Formula  Space group  System  Method  CBM effective mass [mₑ]  expt.
beta-Si3N4  P63/m  +2% biaxial strain in the (10-10) plane  PBE  0.49  Si3N4 (amorphous): electron mass 0.5 m_e (film, approximate value)